Relaxed structures from a DFT study of these cases:
- an O vacancy with added H near the interface of Al2O3 on As-terminated In0.5Ga0.5As(001)
- an O vacancy near the interface of Al2O3 on As-terminated In0.5Ga0.5As(001)

They can include metastable forms and reference structures, such as a clean host or a free molecule. Learned potentials proposed many of the starting structures, and made any amorphous part.

A periodic cell (Al58As56Ga24H5In24O80, charge -1), relaxed in r2SCAN:
247
Lattice="11.849 0 0 0 11.7451 0 -0.5169 -0.4714 31.2563" pbc="T T T"
As 0.901 0.68 0.198
As 4.112 4.663 0.2
As 8.106 7.722 0.229
As 7.962 2.033 0.254
As 10.606 4.753 0.386
H 5.218 5.68 0.438
As 0.627 6.433 0.501
As 3.432 9.291 0.623
As 9.595 9.667 0.628
In 5.758 8.674 1.549
In 11.772 2.684 1.557
Ga 2.612 11.406 1.592
In 5.697 2.871 1.669
Ga 8.508 11.7 1.738
Ga 8.97 5.878 1.828
Ga 2.59 5.647 1.896
In 11.663 8.546 1.884
As 4.077 1.236 2.992
As 10.066 1.315 3.106
As 7.355 4.355 3.089
As 4.157 7.123 3.164
As 7.237 10.112 3.191
As 1.389 4.043 3.283
As 1.366 10.069 3.294
As 10.097 7.213 3.493
Ga 8.661 2.762 4.553
In 5.628 11.594 4.624
Ga 2.82 2.649 4.663
In 5.682 5.645 4.678
Ga 2.782 8.569 4.657
In 11.559 11.545 4.67
In 11.686 5.571 4.759
Ga 8.619 8.675 4.757
As 1.398 1.218 6.112
As 7.299 1.29 6.052
As 4.143 4.123 6.146
As 9.995 4.143 6.128
As 1.428 7.109 6.139
As 7.256 7.147 6.145
As 4.103 10.072 6.116
As 10.011 10.098 6.188
In 5.74 2.687 7.631
In 11.642 2.696 7.582
Ga 2.761 5.622 7.581
Ga 8.645 5.654 7.572
In 5.683 8.619 7.629
In 11.641 8.57 7.603
Ga 2.737 11.5 7.601
Ga 8.639 11.579 7.582
As 10.034 1.244 9.046
As 1.373 4.189 9.038
As 4.099 7.089 9.045
As 10.021 7.088 9.039
As 7.303 10.099 9.05
As 4.12 1.207 9.064
As 7.304 4.205 9.073
As 1.388 10.039 9.072
Ga 2.748 2.712 10.481
Ga 8.691 2.726 10.505
In 11.595 5.612 10.54
Ga 2.741 8.53 10.528
Ga 8.663 8.592 10.488
In 11.631 11.518 10.528
In 5.668 5.642 10.557
In 5.726 11.52 10.584
As 1.377 1.289 11.947
As 7.336 1.301 11.99
As 4.089 4.129 12.002
As 10.04 4.116 12.028
As 1.347 7.076 11.988
As 7.262 7.156 11.959
As 4.155 9.959 11.972
As 10.053 10.012 11.954
Ga 2.781 11.509 13.292
Ga 8.749 -0.186 13.384
Ga 8.591 5.628 13.36
In 5.75 2.742 13.525
Ga 2.668 5.561 13.452
In -0.213 8.567 13.484
In -0.189 2.672 13.566
In 5.715 8.545 13.593
As 4.127 1.148 14.804
As 9.933 7.048 14.811
As 1.419 10.161 14.787
As 3.987 7.002 14.93
As 7.375 10.182 14.865
As 10.094 1.14 14.988
As 7.273 4.306 14.978
As 1.381 4.147 15.084
Ga 8.866 2.881 16.301
Ga 8.749 8.678 16.266
Ga 2.822 8.762 16.256
Ga 2.743 2.432 16.406
In 11.478 5.652 16.406
In 5.639 11.47 16.415
In -0.12 11.441 16.548
In 5.549 5.619 16.553
As 0.691 7.88 17.442
As 6.564 7.878 17.561
H 8.437 0.295 17.73
As 7.362 1.369 17.686
As 2.031 0.554 17.818
As 4.491 3.463 17.795
As 10.598 9.404 17.847
As 4.625 9.504 17.859
As 9.892 4.425 18.085
H 1.003 7.593 18.897
Al 2.974 4.069 19.457
O 9.686 -0.078 19.831
O 1.404 4.823 19.814
Al 9.045 6.045 19.841
Al -0.306 4.082 19.925
O -0.03 2.245 19.953
Al 7.014 7.941 19.964
Al 1.476 1.243 20.064
Al 7.47 1.855 20.104
O 7.197 6.006 20.059
O 6.959 9.737 20.152
O 4.563 0.447 20.297
Al 10.391 1.335 20.445
O 8.847 7.828 20.386
O 9.072 2.559 20.546
O 3.897 5.254 20.547
Al 8.379 10.767 20.482
Al 5.681 10.944 20.639
Al 4.5 2.079 20.675
O 2.725 2.6 20.656
O 6.127 2.883 20.707
Al 5.606 5.785 20.844
O 7.186 0.283 20.936
Al 2.196 5.949 21.084
O 5.532 7.559 21.099
O 1.007 0.061 21.266
O 2.687 7.637 21.414
O 0.466 6.485 21.667
Al 9.853 8.398 21.749
O 11.142 3.925 21.77
H 8.757 4.894 21.933
O -0.283 8.993 21.86
O 9.155 10.061 21.944
Al 4.223 8.38 21.997
O 4.789 10.11 22.009
Al 9.338 3.328 22.191
O 10.422 1.149 22.289
Al 0.667 10.519 22.337
O 6.282 5.128 22.404
Al 1.123 7.976 22.386
O 4.431 2.693 22.476
Al 6.188 3.323 22.485
O 2.065 4.859 22.54
O 7.805 2.554 22.738
Al 2.756 3.271 22.738
Al 0.251 5.098 22.695
Al 7.859 5.92 22.957
O 9.233 7.171 22.97
O 1.948 9.54 23.027
Al 9.802 11.318 22.987
O 1.288 2.532 23.346
Al 11.426 2.154 23.403
Al 4.836 11.025 23.586
O 4.123 7.792 23.711
O 11.367 10.934 23.708
O 5.911 0.781 23.781
O 10.071 3.195 23.884
O 8.517 0.011 24.065
O 3.549 0.562 24.124
Al 7.492 1.473 24.091
O 1.273 7.441 24.098
O 7.055 7.093 24.242
O 6.084 3.194 24.339
O -0.321 5.28 24.373
O 6.183 10.033 24.361
Al 4.648 1.977 24.463
O 8.25 4.943 24.459
O 3.263 3.328 24.645
Al 2.611 8.674 24.551
Al 8.798 7.587 24.692
Al 5.376 7.23 24.805
O 9.076 9.249 24.843
O 3.813 10.028 24.845
O -0.017 1.505 25.022
Al 7.802 10.362 24.961
Al 9.945 4.602 25.087
Al 1.575 2.433 25.237
Al 6.639 4.647 25.155
Al -0.136 -0.197 25.334
O 5.098 5.528 25.3
Al 0.868 6.229 25.321
Al 3.031 -0.265 25.67
O 7.932 1.718 25.844
Al 3.595 4.644 25.839
O 9.68 6.659 25.912
O 1.336 10.761 25.855
O 2.496 5.952 25.954
Al 5.366 9.904 25.989
O 2.476 1.315 26.312
O 4.966 1.966 26.291
O 1.041 3.695 26.296
O 5.338 8.143 26.332
O 2.287 8.492 26.32
O 10.353 0.109 26.47
O 9.86 3.572 26.548
Al 9.581 1.765 26.605
O 7.111 10.321 26.595
Al 6.575 2.34 26.804
O 6.791 4.108 26.798
O 0.334 6.778 26.921
O 4.413 11.12 26.9
Al 10.569 7.537 27.229
O 11.145 9.245 27.232
Al 1.139 9.573 27.302
O 3.551 3.871 27.478
Al 2.177 7.027 27.489
Al 3.531 2.043 27.562
Al 10.654 10.841 27.937
Al 1.127 3.658 28.021
Al 5.216 7.649 28.057
O 8.483 8.426 28.239
Al 7.74 10.004 28.218
O 3.853 6.549 28.267
O 0.504 11.128 28.329
O 9.413 1.94 28.396
Al 9.712 3.727 28.395
Al 6.759 4.871 28.382
O 6.6 6.61 28.425
O 6.929 2.023 28.464
O 1.78 8.476 28.65
O 1.886 2.134 28.654
O -0.459 4.108 28.741
O 1.709 5.315 28.714
O 9.089 11.096 28.701
Al 4.782 11.212 28.661
O 8.463 4.938 28.801
O 10.366 6.749 28.83
O 4.715 9.175 28.813
O 4.49 1.338 28.921
Al 3.634 4.909 28.995
O 6.59 11.142 29.017
Al 8.463 6.863 29.092
Al 8.035 0.787 29.207
O 3.002 11.054 29.219
Al 1.567 0.452 29.348
O 5.447 4.111 29.264
Al -0.043 5.753 29.347
Al 3.06 9.29 29.591
Al 5.694 2.36 29.731
H 9.517 9.406 30.459

A periodic cell (Al58As56Ga24H5In24O80, charge +1), relaxed in r2SCAN:
247
Lattice="11.849 0 0 0 11.7451 0 -0.5169 -0.4714 31.2563" pbc="T T T"
As 0.915 0.718 0.199
As 7.963 2.081 0.243
As 4.144 4.699 0.203
As 8.117 7.742 0.25
As 10.649 4.82 0.4
H 5.254 5.718 0.406
As 0.672 6.491 0.522
As 3.463 9.336 0.623
As 9.605 9.697 0.641
In 11.801 2.735 1.558
In 5.782 8.715 1.563
Ga 2.637 11.451 1.59
In 5.718 2.92 1.693
Ga 8.527 0 1.752
Ga 2.629 5.695 1.912
Ga 8.999 5.925 1.852
In 11.683 8.601 1.904
As 4.094 1.283 3.005
As 10.087 1.375 3.114
As 7.384 4.405 3.109
As 4.184 7.178 3.185
As 7.255 10.162 3.207
As 1.416 4.092 3.294
As 1.395 10.125 3.305
As 10.124 7.265 3.515
Ga 8.687 2.819 4.577
In 5.649 11.649 4.636
Ga 2.844 2.703 4.676
In 5.712 5.702 4.695
Ga 2.805 8.627 4.676
In 11.585 11.605 4.675
In 11.717 5.624 4.772
Ga 8.646 8.735 4.77
As 1.419 1.278 6.132
As 7.317 1.347 6.073
As 4.124 10.137 6.143
As 4.164 4.185 6.162
As 10.019 4.214 6.158
As 1.449 7.168 6.162
As 7.28 7.212 6.165
As 10.034 10.164 6.203
Ga 8.662 -0.102 7.596
In 5.76 2.752 7.643
In 11.67 2.762 7.596
Ga 2.788 5.684 7.596
Ga 8.669 5.735 7.599
In 11.662 8.638 7.613
In 5.711 8.686 7.646
Ga 2.757 11.567 7.624
As 4.138 1.285 9.099
As 10.052 1.316 9.063
As 1.403 4.252 9.066
As 7.323 4.272 9.094
As 4.121 7.159 9.065
As 10.037 7.185 9.082
As 1.403 10.106 9.098
As 7.326 10.169 9.084
In 11.646 -0.149 10.535
Ga 2.771 2.785 10.52
Ga 8.715 2.802 10.512
In 11.618 5.687 10.54
Ga 2.76 8.598 10.538
Ga 8.684 8.691 10.543
In 5.744 -0.153 10.603
In 5.691 5.715 10.565
As 1.377 1.363 11.981
As 7.358 1.389 12.015
As 10.067 4.189 12.044
As 1.358 7.148 12.005
As 7.292 7.208 11.993
As 4.165 10.032 11.993
As 10.069 10.147 12.029
As 4.111 4.224 12.05
Ga 2.778 -0.171 13.298
Ga 8.646 5.697 13.381
Ga 8.751 -0.044 13.46
In 5.778 2.823 13.539
Ga 2.666 5.651 13.48
In -0.193 8.647 13.489
In -0.168 2.775 13.586
In 5.736 8.612 13.582
As 4.124 1.234 14.788
As 9.954 7.137 14.845
As 1.421 10.232 14.821
As 3.994 7.096 14.944
As 7.406 10.241 14.87
As 7.298 4.41 15.038
As 10.13 1.31 15.123
As 1.389 4.218 15.143
In 5.608 -0.247 16.329
Ga 2.841 8.844 16.283
Ga 8.779 8.765 16.3
Ga 2.769 2.484 16.427
Ga 8.669 2.884 16.389
In 11.537 5.802 16.425
In 5.506 5.696 16.579
In -0.093 11.492 16.614
As 0.737 7.972 17.508
As 6.575 7.959 17.508
H 8.416 0.286 17.723
As 7.306 1.325 17.71
As 2.118 0.546 17.807
As 4.531 3.501 17.798
As 10.617 9.448 17.93
As 4.665 9.595 17.881
As 9.963 4.54 18.178
H 1.047 7.648 18.957
Al 2.967 4.007 19.449
O 9.676 -0.246 19.846
Al -0.224 3.895 19.847
O 1.379 4.757 19.764
Al 8.62 5.743 19.819
O 6.875 5.875 19.801
O -0.002 2.122 19.854
Al 6.903 7.874 19.894
Al 1.529 1.155 20.053
Al 7.45 1.762 20.1
O 6.964 9.636 20.201
O 4.521 0.395 20.334
Al 10.437 1.166 20.38
O 9.081 2.415 20.404
O 8.776 7.462 20.375
O 3.802 5.202 20.582
Al 8.353 10.694 20.564
Al 5.633 10.856 20.598
Al 4.489 2.024 20.723
O 2.717 2.552 20.654
O 6.125 2.805 20.705
Al 5.475 5.737 20.849
O 7.142 0.201 20.922
Al 2.112 5.906 21.055
O 5.479 7.505 21.09
O 0.964 0.001 21.242
O 2.634 7.584 21.417
H 8.684 5.064 21.529
O 11.003 4.042 21.566
O 0.366 6.48 21.606
Al 9.861 8.2 21.611
O -0.345 8.944 21.873
O 9.086 9.796 21.922
Al 4.176 8.337 21.998
O 4.758 10.053 22.005
Al 9.525 2.934 22.096
O 10.494 1.32 22.161
O 6.31 5.105 22.346
Al 0.595 10.481 22.326
Al 1.085 7.934 22.394
O 4.424 2.707 22.474
Al 6.228 3.295 22.451
O 1.936 4.806 22.498
Al 0.132 5.075 22.631
O 7.874 2.537 22.678
Al 2.729 3.262 22.744
Al 7.885 5.914 22.889
O 9.292 7.115 22.96
O 1.875 9.503 23.032
O 1.292 2.452 23.348
Al 9.634 10.514 23.409
Al -0.371 1.931 23.458
Al 4.808 10.999 23.57
O 5.917 0.76 23.716
O 4.102 7.753 23.702
O 11.313 10.928 23.732
O 10.18 3.1 23.814
O 8.478 -0.074 24.019
Al 7.514 1.427 24.019
O 3.561 0.543 24.11
O 1.253 7.369 24.083
O 7.073 7.087 24.186
O 6.14 3.159 24.286
O -0.39 5.27 24.329
Al 4.662 1.965 24.426
O 8.308 4.904 24.353
O 6.125 10.018 24.397
O 3.262 3.335 24.618
Al 8.794 7.594 24.642
Al 2.573 8.629 24.556
O 9.02 9.335 24.637
Al 5.378 7.196 24.776
O 3.766 9.997 24.834
Al 9.969 4.43 24.98
Al 7.677 10.419 25.045
O 0.022 1.452 25.103
Al 6.69 4.615 25.105
Al 1.59 2.438 25.24
O 5.14 5.486 25.246
Al 0.864 6.133 25.311
Al -0.133 -0.238 25.394
Al 3.025 -0.271 25.659
O 7.929 1.653 25.794
Al 3.625 4.64 25.822
O 2.519 5.943 25.926
O 1.346 10.741 25.867
O 9.608 6.839 25.95
Al 5.28 9.843 26.011
O 4.974 1.978 26.249
O 1.023 3.737 26.245
O 2.492 1.318 26.29
O 5.316 8.084 26.308
O 2.262 8.467 26.319
O 10.299 0.039 26.454
O 9.849 3.512 26.493
Al 9.557 1.707 26.606
O 6.846 4.088 26.748
O 7.074 10.224 26.651
Al 6.587 2.321 26.767
O 0.328 6.738 26.887
O 4.404 11.124 26.88
Al 10.601 7.525 27.247
O 11.141 9.241 27.225
Al 1.142 9.562 27.32
Al 3.532 2.045 27.549
O 3.542 3.867 27.454
Al 2.162 6.999 27.484
Al 1.125 3.673 27.987
Al 10.627 10.815 27.968
Al 5.217 7.619 28.05
Al 6.774 4.853 28.346
O 3.848 6.532 28.255
O 8.457 8.441 28.336
Al 7.699 9.991 28.305
O 0.478 11.135 28.319
O 9.414 1.927 28.38
O 6.929 2.007 28.426
Al 9.712 3.711 28.355
O 6.607 6.588 28.405
O 1.874 2.14 28.612
O -0.467 4.098 28.706
O 1.7 5.31 28.701
O 1.773 8.46 28.651
O 9.06 11.101 28.713
Al 4.763 11.221 28.653
O 8.474 4.918 28.78
O 10.374 6.741 28.839
O 4.709 9.165 28.764
O 4.485 1.34 28.901
Al 3.638 4.897 28.99
O 6.557 11.157 29.043
Al 8.468 6.851 29.114
Al 8.024 0.796 29.223
O 5.45 4.096 29.214
O 2.982 11.046 29.18
Al 1.555 0.462 29.336
Al -0.061 5.722 29.389
Al 3.062 9.283 29.58
Al 5.702 2.356 29.711
H 9.54 9.425 30.474

A periodic cell (Al58As56Ga24H5In24O80, charge +1), relaxed in r2SCAN:
247
Lattice="11.849 0 0 0 11.7451 0 -0.5169 -0.4714 31.2563" pbc="T T T"
As 0.883 0.698 0.219
As 4.135 4.71 0.235
As 7.968 2.074 0.251
As 8.109 7.748 0.257
As 10.641 4.828 0.422
H 5.247 5.73 0.432
As 0.665 6.498 0.542
As 3.444 9.323 0.638
As 9.601 9.699 0.64
In 11.796 2.736 1.562
In 5.774 8.721 1.562
Ga 2.625 11.446 1.593
In 5.718 2.918 1.69
Ga 8.526 0.001 1.752
Ga 2.622 5.707 1.931
Ga 8.99 5.929 1.862
In 11.677 8.609 1.906
As 4.092 1.282 2.993
As 10.085 1.375 3.115
As 7.382 4.402 3.105
As 4.185 7.185 3.193
As 7.253 10.163 3.203
As 1.414 4.09 3.296
As 1.39 10.125 3.308
As 10.122 7.27 3.514
Ga 8.687 2.821 4.569
In 5.647 11.654 4.624
Ga 2.85 2.7 4.665
In 5.718 5.702 4.687
Ga 2.804 8.633 4.674
In 11.585 11.608 4.669
In 11.716 5.626 4.763
Ga 8.646 8.737 4.763
As 1.429 1.274 6.117
As 7.319 1.348 6.059
As 4.173 4.181 6.146
As 10.022 4.214 6.146
As 1.451 7.17 6.148
As 4.12 10.148 6.132
As 7.293 7.206 6.152
As 10.039 10.161 6.191
Ga 8.665 -0.104 7.571
In 5.771 2.756 7.629
In 11.681 2.76 7.568
Ga 2.799 5.686 7.566
Ga 8.681 5.733 7.591
In 11.667 8.638 7.6
In 5.715 8.686 7.605
Ga 2.76 11.575 7.621
As 10.066 1.309 9.025
As 1.417 4.254 9.025
As 4.143 7.156 9.026
As 7.324 10.163 9.041
As 4.148 1.297 9.087
As 7.34 4.267 9.081
As 10.049 7.184 9.073
As 1.408 10.102 9.089
In 11.636 -0.156 10.516
Ga 2.785 2.816 10.494
Ga 8.74 2.784 10.481
In 5.713 5.727 10.537
In 11.647 5.677 10.51
Ga 2.793 8.594 10.496
Ga 8.668 8.689 10.505
In 5.757 -0.159 10.563
As 1.388 1.375 11.922
As 7.386 1.36 11.973
As 10.088 4.179 12
As 4.136 4.254 12.031
As 1.424 7.121 11.957
As 7.301 7.211 11.982
As 4.189 10.027 11.956
As 10.019 10.152 11.99
Ga 2.795 -0.151 13.22
Ga 8.664 5.675 13.342
In -0.212 8.602 13.327
Ga 8.713 -0.069 13.484
In -0.147 2.768 13.54
In 5.822 2.826 13.457
Ga 2.743 5.694 13.504
In 5.757 8.633 13.571
As 1.343 10.232 14.617
As 4.222 1.188 14.691
As 10.062 7.076 14.745
As 7.413 10.194 14.949
As 7.331 4.36 14.972
As 4.032 7.19 15.01
As 10.128 1.331 15.091
As 1.454 4.178 15.087
Ga 8.924 8.673 16.218
Ga 2.697 8.954 16.169
Ga 2.944 2.495 16.287
Ga 8.706 2.902 16.425
In 11.575 5.708 16.376
In -0.143 11.397 16.434
In 5.602 11.481 16.387
In 5.599 5.694 16.516
As 0.729 7.929 17.41
As 7.144 7.576 17.526
As 2.058 0.537 17.737
As 7.308 1.34 17.749
As 4.574 3.555 17.744
H 8.424 0.305 17.772
As 10.662 9.435 17.861
As 3.706 10.398 17.9
As 10.023 4.492 18.122
H 1.141 7.694 18.85
Al 8.468 6.181 19.019
Al 3.006 4.036 19.413
O 0.01 2.1 19.795
O 1.409 4.769 19.751
O 9.704 -0.224 19.887
Al -0.188 3.892 19.855
O 6.947 5.9 19.941
Al 1.536 1.139 20.045
Al 6.894 7.927 19.952
O 6.897 9.706 20.146
Al 7.438 1.803 20.16
O 8.809 7.542 20.274
O 4.534 0.396 20.402
Al 10.41 1.225 20.423
O 2.742 2.512 20.446
O 9.064 2.466 20.419
O 3.825 5.215 20.566
Al 8.364 10.702 20.552
Al 5.679 10.927 20.749
Al 4.44 2.021 20.794
O 6.067 2.798 20.752
Al 5.5 5.753 20.882
O 7.184 0.224 20.996
Al 2.132 5.916 21.047
O 5.451 7.545 21.085
O 0.989 0.004 21.243
O 2.634 7.602 21.411
O 11.096 4.021 21.568
O 0.38 6.489 21.596
Al 9.844 8.161 21.577
H 8.748 4.747 21.887
O 11.485 8.943 21.853
O 9.041 9.759 21.91
Al 4.157 8.356 22.022
Al 9.443 3.104 22.11
O 4.764 10.068 22.066
O 10.479 1.397 22.185
Al 0.568 10.487 22.316
O 6.262 5.096 22.397
Al 1.077 7.951 22.375
O 4.333 2.73 22.506
Al 6.189 3.292 22.499
O 1.97 4.869 22.528
Al 0.144 5.101 22.643
O 7.822 2.5 22.707
Al 7.906 5.799 22.878
O 9.257 7.072 22.924
Al 2.738 3.381 22.967
O 1.868 9.522 23.018
O 1.277 2.541 23.419
Al 9.603 10.452 23.404
Al 11.436 2.055 23.459
Al 4.774 11.007 23.631
O 5.886 0.765 23.739
O 4.078 7.765 23.721
O 11.275 10.884 23.72
O 10.138 3.2 23.834
O 8.457 -0.134 24.039
Al 7.518 1.369 24.017
O 1.23 7.409 24.079
O 3.535 0.557 24.168
O 7.041 7.085 24.188
O 6.066 3.182 24.324
O -0.378 5.296 24.346
O 6.094 10.021 24.438
Al 4.649 1.96 24.495
O 8.257 4.931 24.455
Al 8.76 7.529 24.619
Al 2.545 8.65 24.561
O 8.998 9.274 24.64
O 3.256 3.352 24.727
Al 5.364 7.207 24.788
O 3.735 10.004 24.867
Al 9.943 4.511 25.038
O -0.031 1.448 25.074
Al 6.641 4.627 25.148
Al 7.667 10.361 25.069
Al 1.527 2.415 25.314
O 5.102 5.512 25.308
Al 0.827 6.207 25.319
Al -0.177 -0.245 25.36
Al 2.989 -0.275 25.703
O 7.916 1.649 25.79
Al 3.607 4.669 25.909
O 9.619 6.783 25.926
O 1.302 10.741 25.866
O 2.457 5.932 25.957
Al 5.259 9.839 26.051
O 2.455 1.305 26.348
O 4.954 1.95 26.303
O 0.968 3.686 26.329
O 5.287 8.083 26.331
O 2.228 8.463 26.326
O 10.282 0.041 26.458
O 9.83 3.526 26.521
Al 9.548 1.717 26.602
O 7.063 10.201 26.678
Al 6.578 2.307 26.779
O 6.799 4.074 26.785
O 0.29 6.76 26.911
O 4.377 11.112 26.919
O 11.106 9.24 27.232
Al 10.543 7.527 27.265
Al 1.104 9.554 27.324
O 3.524 3.859 27.512
Al 2.12 6.996 27.509
Al 3.511 2.034 27.6
Al 10.615 10.821 27.967
Al 1.092 3.65 28.056
Al 5.186 7.605 28.067
O 3.816 6.517 28.268
O 8.473 8.406 28.306
Al 7.699 9.96 28.321
O 0.465 11.123 28.335
O 9.399 1.91 28.383
O 6.915 1.976 28.436
Al 9.689 3.699 28.373
Al 6.746 4.843 28.377
O 6.58 6.581 28.433
O 1.865 2.127 28.675
O 1.665 5.304 28.738
O 1.745 8.458 28.662
O 9.051 11.079 28.726
Al 4.75 11.205 28.69
O 11.35 4.079 28.765
O 8.448 4.904 28.805
O 4.684 9.149 28.788
O 4.474 1.322 28.944
O 10.348 6.721 28.855
Al 3.608 4.894 29.036
Al 8.45 6.832 29.132
O 6.55 11.122 29.068
Al 8.017 0.774 29.228
O 2.966 11.037 29.215
O 5.439 4.079 29.258
Al 1.536 0.442 29.367
Al -0.092 5.713 29.417
Al 3.034 9.272 29.595
Al 5.702 2.338 29.727
H 9.54 9.418 30.474

A periodic cell (Al58As56Ga24H5In24O80, charge +1), relaxed in r2SCAN:
247
Lattice="11.849 0 0 0 11.7451 0 -0.5169 -0.4714 31.2563" pbc="T T T"
As 0.892 0.714 0.216
As 7.98 2.101 0.222
As 4.161 4.716 0.229
As 8.112 7.751 0.262
As 10.67 4.856 0.418
H 5.272 5.737 0.419
As 0.699 6.52 0.555
As 9.607 9.703 0.64
As 3.45 9.344 0.656
In 11.804 2.752 1.557
In 5.782 8.732 1.568
Ga 2.633 11.469 1.6
Ga 8.536 0.016 1.738
In 5.736 2.927 1.683
Ga 2.647 5.71 1.934
Ga 9.003 5.939 1.861
In 11.684 8.623 1.916
As 4.106 1.295 2.995
As 10.091 1.388 3.109
As 7.395 4.409 3.104
As 4.199 7.193 3.198
As 7.266 10.176 3.2
As 1.428 4.096 3.295
As 1.396 10.142 3.313
As 10.131 7.276 3.518
Ga 8.694 2.826 4.571
In 5.654 11.658 4.626
Ga 2.857 2.707 4.669
In 5.729 5.706 4.69
Ga 2.808 8.641 4.675
In 11.585 11.619 4.673
In 11.725 5.629 4.764
Ga 8.652 8.743 4.764
As 1.433 1.28 6.121
As 7.324 1.353 6.061
As 4.179 4.188 6.149
As 10.029 4.218 6.147
As 1.456 7.176 6.149
As 4.126 10.152 6.134
As 7.299 7.211 6.157
As 10.043 10.167 6.194
Ga 8.666 -0.102 7.576
In 5.773 2.757 7.633
In 11.682 2.763 7.575
Ga 2.802 5.691 7.571
Ga 8.687 5.734 7.594
In 11.669 8.64 7.602
In 5.716 8.688 7.611
Ga 2.761 11.577 7.624
As 10.066 1.31 9.031
As 1.417 4.258 9.03
As 4.143 7.159 9.033
As 7.325 10.164 9.047
As 4.149 1.297 9.09
As 7.342 4.267 9.085
As 10.053 7.184 9.078
As 1.41 10.102 9.092
Ga 2.783 2.814 10.497
Ga 8.737 2.781 10.49
In 5.713 5.724 10.54
In 11.647 5.676 10.521
Ga 2.789 8.594 10.508
Ga 8.667 8.685 10.51
In 11.634 11.584 10.52
In 5.756 -0.16 10.57
As 1.386 1.371 11.923
As 7.38 1.359 11.985
As 10.083 4.178 12.009
As 4.132 4.253 12.032
As 1.42 7.121 11.972
As 7.299 7.207 11.987
As 4.189 10.026 11.965
As 10.017 10.148 11.994
Ga 2.793 -0.152 13.226
In 11.624 8.597 13.344
Ga 8.654 5.67 13.354
Ga 8.703 -0.085 13.49
In -0.152 2.76 13.541
In 5.811 2.829 13.466
Ga 2.746 5.691 13.515
In 5.752 8.623 13.58
As 1.348 10.222 14.622
As 4.218 1.185 14.703
As 10.044 7.072 14.762
As 7.31 4.363 14.987
As 4.04 7.176 15.03
As 7.413 10.171 14.961
As 10.12 1.318 15.085
As 1.455 4.165 15.086
Ga 2.698 8.939 16.178
Ga 2.94 2.49 16.3
Ga 8.888 8.633 16.27
Ga 8.693 2.89 16.407
In 11.572 5.691 16.366
In -0.156 11.376 16.424
In 5.588 11.45 16.384
In 5.632 5.732 16.576
As 0.728 7.908 17.408
As 7.085 7.657 17.641
As 2.043 0.534 17.74
As 7.293 1.325 17.73
H 8.408 0.29 17.765
As 4.534 3.571 17.788
As 10.672 9.42 17.865
As 3.695 10.393 17.915
As 9.965 4.48 18.072
H 1.148 7.671 18.846
Al 8.466 6.219 19.001
Al 2.92 3.999 19.432
O -0.01 2.095 19.822
Al -0.304 3.879 19.829
O 1.312 4.729 19.774
O 9.705 11.44 19.877
Al 1.528 1.123 20.049
O 6.978 5.875 20.004
Al 7.422 1.76 20.131
O 8.998 7.463 20.235
Al 6.932 7.84 20.242
O 6.904 9.641 20.234
O 4.556 0.389 20.426
Al 10.433 1.131 20.389
O 9.072 2.37 20.416
O 2.708 2.486 20.505
O 3.732 5.146 20.605
Al 8.364 10.645 20.578
Al 4.447 2.023 20.783
O 6.086 2.794 20.751
Al 5.417 5.731 20.809
Al 5.676 10.885 20.761
O 5.199 7.497 20.897
O 7.193 0.193 20.986
Al 2.037 5.873 21.067
O 0.974 -0.027 21.23
O 10.861 4.083 21.532
O 2.543 7.545 21.456
O 0.278 6.487 21.627
Al 9.897 8.111 21.6
H 7.227 7.561 21.944
O -0.352 8.952 21.913
O 9.076 9.721 21.927
Al 4.08 8.323 21.999
Al 9.511 2.882 22.107
O 4.739 10.029 22.068
O 10.525 1.329 22.173
Al 0.597 10.472 22.338
O 6.238 5.144 22.373
Al 1.04 7.916 22.436
O 4.333 2.741 22.495
Al 6.201 3.338 22.479
O 1.818 4.776 22.509
Al 0.008 5.086 22.631
O 7.851 2.549 22.69
Al 2.689 3.322 22.91
Al 7.615 6.279 22.881
O 9.312 7.069 23.001
O 1.877 9.493 23.05
O 1.278 2.41 23.431
Al 9.638 10.437 23.407
Al 11.444 1.94 23.519
Al 4.776 10.993 23.619
O 5.889 0.774 23.685
O 4.076 7.753 23.724
O 11.304 10.941 23.734
O 10.152 3.127 23.814
O 8.471 -0.134 23.999
Al 7.513 1.368 23.98
O 1.217 7.372 24.127
O 3.549 0.547 24.157
O 6.081 3.189 24.291
O 8.236 4.996 24.261
O 11.421 5.273 24.346
Al 4.651 1.97 24.447
O 7.045 7.179 24.395
O 6.109 10.052 24.447
Al 2.547 8.631 24.585
O 3.232 3.358 24.685
Al 8.835 7.543 24.699
O 9.047 9.293 24.678
Al 5.319 7.232 24.861
O 3.744 9.998 24.875
Al 9.874 4.505 24.956
Al 6.668 4.654 25.077
Al 7.691 10.373 25.072
O -0.072 1.471 25.186
Al 1.537 2.43 25.318
O 5.109 5.511 25.284
Al 0.83 6.117 25.343
Al -0.173 -0.251 25.408
Al 3.003 -0.272 25.697
O 7.924 1.648 25.746
Al 3.616 4.66 25.879
O 1.317 10.748 25.878
O 2.493 5.947 25.959
O 9.633 6.754 25.994
Al 5.274 9.866 26.058
O 2.466 1.316 26.332
O 4.963 1.979 26.263
O 0.991 3.747 26.293
O 2.232 8.475 26.346
O 10.243 -0.008 26.449
O 5.239 8.119 26.379
O 9.796 3.541 26.454
Al 9.569 1.711 26.551
Al 6.593 2.336 26.731
O 6.843 4.106 26.723
O 7.078 10.206 26.681
O 0.32 6.729 26.929
O 4.385 11.136 26.92
O 11.123 9.225 27.25
Al 10.592 7.504 27.296
Al 1.117 9.566 27.342
O 3.53 3.866 27.49
Al 2.134 7.01 27.513
Al 3.527 2.045 27.579
Al 1.097 3.669 28.034
Al 10.602 10.805 27.975
Al 5.179 7.63 28.109
O 9.411 1.924 28.328
Al 9.682 3.717 28.302
Al 6.754 4.864 28.328
O 3.813 6.534 28.293
O 8.465 8.427 28.342
Al 7.695 9.978 28.335
O 0.451 11.141 28.325
O 6.924 2.001 28.391
O 6.579 6.599 28.427
O 1.859 2.139 28.644
O 11.341 4.088 28.716
O 1.75 8.472 28.679
O 9.05 11.093 28.742
Al 4.748 11.222 28.694
O 8.453 4.918 28.774
O 1.676 5.284 28.757
O 4.685 9.178 28.827
O 4.48 1.343 28.93
O 10.361 6.73 28.886
Al 3.612 4.896 29.027
Al 8.454 6.842 29.138
O 6.548 11.152 29.059
Al 8.023 0.803 29.198
O 5.45 4.095 29.213
O 2.957 11.058 29.207
Al 1.527 0.464 29.355
Al -0.095 5.693 29.443
Al 3.029 9.296 29.616
Al 5.72 2.36 29.696
H 9.552 9.411 30.475
